crystal, case, theory, remark, result
an O vacancy with added 2 H near the interface of Al2O3 on GaN(0001), "1.1 Å into the amorphous Al2O3 from interface 1, the Ga face, (0001), of GaN against Al2O3", hybrid DFT (HSE06), one site in one model; includes a wider rearrangement of the stack; not checked against measurements, "E_bind(2 H) referenced to free atoms, positive for binding, q = +1 for both initial and final states 4.22 eV"
As vacancy carrying 2 added H near the interface of an Al2O3 layer on Ga-terminated GaAs(001), "1.7 Å below interface 1 on the GaAs side, top Al2O3/cation-terminated GaAs(001) interface", HISS, one site in one model; the defect moves or rebonds away from this site; not checked against measurements, "E_bind(2 H) referenced to free atoms, positive for binding, q = -2 for both initial and final states 5.74 eV; E_bind(2 H) referenced to free atoms, positive for binding, q = -3 for both initial and final states 4.63 eV"
O-vacancy–2H complex near the interface of an orthorhombic Hf0.5Zr0.5O2(100) layer on amorphous SiO2, "in orthorhombic Hf0.5Zr0.5O2, 0.7 Å from interface 1", DFT (r2SCAN), one site in one model; a lower state of another sort isn't counted; not checked against measurements, "E_bind(2 H) referenced to free atoms, positive for binding, q = +2 for both initial and final states 5.32 eV; binding energy (positive if bound) relative to 2 free H atoms (Fermi level at mid-gap of orthorhombic Hf0.5Zr0.5O2) 5.32 eV"